a regular Hf-O bond near the interface of HfO2 on GaN(0001), 1.4 Å into the amorphous HfO2 from interface 1, the Ga face, (0001), of GaN against HfO2, total charge 0, reaction: among the atoms of Hf-O + H2, a step that breaks H-H and forms O-H, Hf-H and Hf-H | RPBE + transition-state theory with a kT/h prefactor (remark: one path at one site in one model; a more direct path may be much lower; not checked against measurements) | log10 of the forward rate constant (s⁻¹) from the ZPE-corrected barrier at 125 °C: 2.0 | log10 of the forward rate constant (s⁻¹) from the ZPE-corrected barrier at 400 °C: 6.7 | log10 of the backward rate constant in s⁻¹, including ZPE correction, at 125 °C: 1.7 | log10 of the backward rate constant in s⁻¹, including ZPE correction, at 400 °C: 6.5
a-InGaO (In:Ga = 3:1), In atom (bonded to 5 O; to 6 O without the defect; 2.59 Å from the defect) at an O vacancy with one H 3.6 Å away (charge -1; as H on metal; the missing O was bonded to 3 In and 1 Ga; the metals nearest to the vacant site are Ga at 1.3 Å, In at 1.7 Å, In at 2.6 Å, In at 2.6 Å and In at 3.7 Å) | r2SCAN (remark: such values missed their lab check, which had only other elements; a learned potential made the glass; metals trap two of the electrons, and in HSE06 such forms are almost never as stable as charge +1) | C_Q(¹¹⁵In): -149 MHz | EFG tensor asymmetry: 0.85
amorphous In-Ga-Zn-O (In:Ga:Zn = 2:3:1), H atom (of a hydroxyl; nearest O at 0.980 and 1.90 Å; its O has In at 2.20 Å (which has 6 O), In at 2.24 Å (5 O), In at 2.26 Å (5 O)) at interstitial H (charge +1; as a hydroxyl; nearest metals Zn at 2.5 Å, Ga at 2.6 Å, In at 2.6 Å, In at 2.7 Å and In at 2.7 Å) | r2SCAN (remark: such values missed their lab check, which had only other elements; a learned potential made the glass) | NQCC C_Q for ²H: 0.249 MHz | EFG tensor asymmetry: 0.06
interstitial H near the interface of Al2O3 on Al0.25Ga0.75N(0001), 5.0 Å into the Al0.25Ga0.75N from interface 2, the N face, (000-1), of Al0.25Ga0.75N against Al2O3, bonded to 1 N at charge +1, bonded to 1 Al + 2 Ga at charge -1 | r2SCAN (remark: one site in one model; the same calculation in HSE06 missed its lab check) | thermodynamic charge transition level ε(+1/-1) referenced to the Al0.25Ga0.75N valence band maximum: 2.38 eV
atomic N on NH-precovered Mo(321) (12.6 NH/nm²), periodic surface cell of 1.11 square nanometres | r2SCAN+rVV10//rev-vdW-DF2 (remark: the same calculation in rev-vdW-DF2 missed its lab check on clean surfaces) | ΔE_form (ref. NH3(g) and H2(g)): -0.44 eV | shift in adsorption energy vs. the clean surface (positive if weaker): 0.42 eV
wurtzite gallium nitride [P6_3mc], B–Be defect pair (B_Ga–Be_Ga), charge 0, Cs symmetry, local vibrational mode: the 11th highest of 11, in a phonon gap | r2SCAN | normalized kinetic energy distribution (KED) weight in the mode for a neighboring N atom 1.60 Å away from the defect's B: 0.53 | proportion of the vibrational mode's kinetic energy localised on the boron of the defect: 0.10 | normalized kinetic energy distribution (KED) weight in the mode for a neighboring N atom 1.67 Å away from the defect's B: 0.06 | proportion of the vibrational mode's kinetic energy localised on the beryllium of the defect: 0.03
Ru(0001) slab with an ordered (2×2) overlayer of O adatoms in threefold hcp positions (¼ monolayer), I atom (bonded to Si) of intact adsorbed SiI4, adsorbed at a surface density of 0.99 × 10¹⁴ per cm² | r2SCAN ΔSCF on r2SCAN+rVV10 geometries (remark: not checked against measurements; at best metastable, as a reacted form is lower) | I 3d5/2 BE shift, initial-state part (adsorbate-free surface WF added, reference: I bonded to Si in gas-phase SiI4): 0.28 eV
diamond (carbon), Mg–S defect pair (Mg_C–S_C), charge 0, atom: C with 3 C at 1.47 to 1.55 Å and 1 Mg at 1.80 Å, 1.8 Å from the defect | r2SCAN ΔSCF (remark: such values missed their lab check; one k-point can split like atoms by about 0.3 eV) | ΔEB(C 1s) relative to the perfect crystal: -2.85 eV | C 1s initial-state CLS vs. defect-free bulk: -2.66 eV | screening contribution to the C 1s binding-energy shift with respect to the pristine crystal: -0.19 eV